{"compound": "amorphous InGaZnO4 with a low mass density of 5.53 g cm⁻³", "system": "In atom (neighbours O at 2.09, 2.15, 2.17, 2.19, 2.20 and 2.49 Å; nearest metal In at 3.25 Å; 2.77 Å from the defect) at interstitial H (charge +1; as a hydroxyl; nearest metals In at 2.6 Å, Zn at 2.7 Å, In at 2.8 Å, Ga at 3.0 Å and In at 3.1 Å)", "method": "r2SCAN ΔSCF", "remark": "not checked against measurements; a learned potential made the glass; without the cell's charged background, about 0.2 eV higher per unit of positive charge", "ΔEB(In 3d) with respect to the pristine-film In average [eV]": -0.07}